{"compound": "Au5CuMg4", "space_group": "P4/mmm", "system": "Mn(Mg) (14-fold site), 12.5% Mn", "method": "SOGGA", "density of states within about 0.4 eV of the Fermi level [states/eV per atom]": 0.309, "spin polarisation near the Fermi level [%]": -11.03, "net spin moment of the cell [μB]": 4.128, "largest spin moment on one atom [μB]": 3.890}
{"compound": "WMo3Cu2Al10", "space_group": "Cmmm", "system": "neutral Cu-on-Mo antisite (next to 12 Al), 32-atom cell", "method": "r2SCAN+SOC", "density of states within about 0.4 eV of the Fermi level [states/eV per atom]": 0.205}
{"compound": "Co2Ga4Mn", "space_group": "P4/mmm", "system": "neutral Vac(Mn), 28-atom cell", "method": "DFT (r2SCAN)", "remark": "doubtful", "density of states within about 0.4 eV of the Fermi level [states/eV per atom]": 0.488, "largest spin moment on one atom [μB]": 3.327}
{"compound": "Ge6SbSc9", "space_group": "P-31m", "system": "far pair", "method": "DFT-PBEsol", "density of states within about 0.4 eV of the Fermi level [states/eV per atom]": 0.687, "interaction energy of the pair (negative for attraction) [eV]": 0.428}
{"compound": "AuCa2Sr", "space_group": "P4/mmm", "method": "DFT (LDA)", "density of states within about 0.4 eV of the Fermi level [states/eV per atom]": 0.902}
{"compound": "Co3Ni3Si4", "space_group": "Pmm2", "system": "Au(Ni) (next to 2 Co, 3 Ni and 6 Si), 1 in 12", "method": "DFT-PBEsol", "density of states within about 0.4 eV of the Fermi level [states/eV per atom]": 0.774, "spin polarisation near the Fermi level [%]": -4.75, "net spin moment of the cell [μB]": 1.3, "largest spin moment on one atom [μB]": 0.373}
{"compound": "VTaCSe2", "system": "sheet", "method": "SCAN", "density of states within about 0.4 eV of the Fermi level [states/eV per atom]": 0.264}
{"compound": "Au4CuSi3Sr2", "space_group": "P-4m2", "system": "Ag(Au) (site 2 of 3), 1 in 12", "method": "BLYP", "density of states within about 0.4 eV of the Fermi level [states/eV per atom]": 0.350}
{"compound": "CaYCu2Ge2", "space_group": "P-3m1", "system": "neutral Y-on-Cu antisite, 24-atom cell", "method": "hybrid DFT (HSE06)", "density of states within about 0.4 eV of the Fermi level [states/eV per atom]": 0.261}
{"compound": "HfIr2Sb2Zr", "space_group": "P-42m", "method": "LAK", "density of states within about 0.4 eV of the Fermi level [states/eV per atom]": 0.178}
{"compound": "Ag3ZnIn3", "space_group": "P63/mmc", "method": "hybrid DFT (HSE06)", "density of states within about 0.4 eV of the Fermi level [states/eV per atom]": 0.305}
{"compound": "mcbirneyite (Cu3O8V2)", "method": "DFT-PBEsol", "density of states within about 0.4 eV of the Fermi level [states/eV per atom]": 0.319, "spin polarisation near the Fermi level [%]": -37.35, "largest spin moment on one atom [μB]": 0.505}
{"compound": "V2GaB", "space_group": "R3m", "method": "TPSS", "density of states within about 0.4 eV of the Fermi level [states/eV per atom]": 0.493}
{"compound": "Ba6Ga5O", "space_group": "R-3c", "system": "neutral Vac(Ba), 24-atom cell", "method": "DFT-PBEsol", "remark": "doubtful: the average over energy may be far from the value at the Fermi level itself, and can even change the other way", "density of states within about 0.4 eV of the Fermi level [states/eV per atom]": 0.464}
{"compound": "Ba4LaO12Sn3", "space_group": "Im-3m", "system": "neutral Vac(Ba), 40-atom cell", "method": "hybrid DFT (HSE06)", "density of states within about 0.4 eV of the Fermi level [states/eV per atom]": 0.614}
{"compound": "ε-Co3N", "system": "As(N), 1 in 6", "method": "hybrid DFT (HSE06)", "density of states within about 0.4 eV of the Fermi level [states/eV per atom]": 0.171, "spin polarisation near the Fermi level [%]": -22.01, "net spin moment of the cell [μB]": 35.97, "largest spin moment on one atom [μB]": 2.175}
{"compound": "Ga9Sc2Zr", "space_group": "P4/mmm", "system": "neutral Zr(Sc), 24-atom cell", "method": "hybrid DFT (HSE06)", "remark": "doubtful", "density of states within about 0.4 eV of the Fermi level [states/eV per atom]": 0.339}
{"compound": "CdPb2SnTe4", "space_group": "P4mm", "system": "neutral Vac(Cd), 32-atom cell", "method": "DFT-PBEsol", "density of states within about 0.4 eV of the Fermi level [states/eV per atom]": 0.399}
{"compound": "LaAu4Ag2", "space_group": "I4/mmm", "method": "r2SCAN+SOC", "density of states within about 0.4 eV of the Fermi level [states/eV per atom]": 0.456}
{"compound": "AlMg2Rh2", "space_group": "P4/mbm", "system": "Cd(Mg), 1 in 12", "method": "r2SCAN+rVV10", "density of states within about 0.4 eV of the Fermi level [states/eV per atom]": 0.249}
{"compound": "Nb3S", "space_group": "Pm-3n", "method": "revTPSS", "density of states within about 0.4 eV of the Fermi level [states/eV per atom]": 0.552}
{"compound": "AgCrF2Te", "space_group": "P2/m", "method": "hybrid DFT (HSE06)", "density of states within about 0.4 eV of the Fermi level [states/eV per atom]": 0.140, "spin polarisation near the Fermi level [%]": 42.24, "largest spin moment on one atom [μB]": 2.993}
{"compound": "CN2Nb2Ta", "space_group": "P-6m2", "system": "Cl(N) (next to 3 Nb and 3 Ta), 1 in 16", "method": "SG4", "density of states within about 0.4 eV of the Fermi level [states/eV per atom]": 0.331}
{"compound": "CoMg6Sn2", "space_group": "P-62m", "system": "neutral Sn(Mg) (8-fold site), 27-atom cell", "method": "DFT-PBEsol", "density of states within about 0.4 eV of the Fermi level [states/eV per atom]": 0.449, "spin polarisation near the Fermi level [%]": -2.28, "net spin moment of the cell [μB]": 0.430, "largest spin moment on one atom [μB]": 0.240}
{"compound": "CoNb3S6", "space_group": "P6_322", "method": "HSEsol", "remark": "doubtful: a missing or small moment may come from starting with too little spin, or none", "density of states within about 0.4 eV of the Fermi level [states/eV per atom]": 0.191}
{"compound": "In5La9Ru4", "space_group": "I4/mmm", "system": "neutral Vac(In) (8-fold site), 36-atom cell", "method": "vdW-DF-C09", "density of states within about 0.4 eV of the Fermi level [states/eV per atom]": 0.869}
{"compound": "Au7Mn", "space_group": "I4/mmm", "system": "neutral Vac(Mn), 32-atom cell", "method": "SOGGA", "density of states within about 0.4 eV of the Fermi level [states/eV per atom]": 0.374, "spin polarisation near the Fermi level [%]": -8.00, "net spin moment of the cell [μB]": 4.588, "largest spin moment on one atom [μB]": 4.107}
{"compound": "Si3Sn", "space_group": "P3m1", "system": "neutral Vac(Sn) (site 2 of 3), 36-atom cell", "method": "r2SCAN+rVV10", "density of states within about 0.4 eV of the Fermi level [states/eV per atom]": 0.178}
{"compound": "CoPt3Se6", "space_group": "R-3", "method": "OFR2", "density of states within about 0.4 eV of the Fermi level [states/eV per atom]": 0.460}
{"compound": "Pd2Ta", "space_group": "Immm", "system": "Hf(Ta), 1 in 9", "method": "hybrid DFT (HSE06)", "density of states within about 0.4 eV of the Fermi level [states/eV per atom]": 0.458}
{"compound": "Ir3Ni4", "space_group": "I4/mmm", "system": "Pt(Ir) (next to 8 Ir and 4 Ni), 1 in 15", "method": "OFR2", "density of states within about 0.4 eV of the Fermi level [states/eV per atom]": 1.534}
{"compound": "Au2FePd5", "space_group": "I4/mmm", "system": "Cr(Fe), 1 in 4", "method": "hybrid DFT (HSE06)", "density of states within about 0.4 eV of the Fermi level [states/eV per atom]": 0.442, "spin polarisation near the Fermi level [%]": -16.03, "largest spin moment on one atom [μB]": 3.879}